DFT results

Formula & Space group & Case & Method & Result \\
\hline
Zn$_{2}$SnSe$_{2}$S$_{2}$ & P2, #3 & - & PBEsol & strong-absorption edge at α = 10 × 10⁴ cm⁻¹ 2.128 eV; 589 nm reflectivity 27.97 %; index of refraction at 589 nm 3.174; 589 nm extinction coefficient 0.450; index of refraction at 193 nm 2.210; 193 nm extinction coefficient 2.199 \\
Zr$_{4}$AuIn$_{3}$ & P4/mmm, #123 & - & PET-OMAD-S (machine-learned potential) & lowest zone-center optical phonon frequency (negative if imaginary) 51.81 cm⁻¹ \\
(100)-oriented AgCd$_{2}$AlSe$_{4}$ surface & I$\bar{4}$2m, #121 & 12.0 Å thick & HSE06 & electron affinity (EA) 4.72 eV \\
Ag4Al5 & I4/mmm & - & PBEsol & density of states N(E) averaged over approximately E$_{F}$ ± 0.2 eV 0.352 states/eV per atom \\
ZrNbGa & P4/nmm, #129 & - & r2SCAN+D3(BJ)-ATM & average volume per atom 18.7 Å³ per atom \\
Cd$_{4}$Hg$_{3}$S$_{5}$Se$_{2}$ & Cm, #8 & Cl substituting for Se (next to 3 Cd and 1 Hg), sublattice concentration 1/6 & GAM & ΔE$_{sub}$ -0.67 eV \\
neptunium monoarsenide (NpAs) & Fm$\bar{3}$m, #225 & (001) face, 5.7 Å thick & PBEsol & E$_{vac}$ − E$_{F}$ 4.24 eV \\
(110)-oriented VNiGa surface & I4mm, #107 & 15.1 Å thick & PBEsol & density of states N(E) averaged over approximately E$_{F}$ ± 0.2 eV 0.852 states/eV per atom \\
Sc$_{2}$InAl$_{2}$N$_{5}$ & Imm2, #44 & neutral In on the Sc site (site 2 of 2), supercell of 50 atoms & HSE06 & computed largest spacing between adjacent energy levels near the Fermi level 2.804 eV; computed gap between the highest occupied and lowest unoccupied levels 2.804 eV \\
Al2VO5 & Cmcm & - & HSE06 & largest on-site spin moment 0.844 μ_B \\
Mn$_{4}$Co$_{5}$Ni & P4/mmm, #123 & - & PBEsol & density of states N(E) averaged over approximately E$_{F}$ ± 0.4 eV 1.209 states/eV per atom; spin polarization around the Fermi energy 17.35 %; largest on-site spin moment 2.715 μ_B \\
ScAgCr$_{2}$O$_{8}$ & I$\bar{4}$m2, #119 & W substituting for Cr (site 2 of 2), sublattice concentration 1/6 & HSE06 & computed largest spacing between adjacent energy levels near the Fermi level 1.527 eV; computed gap between the highest occupied and lowest unoccupied levels 1.527 eV \\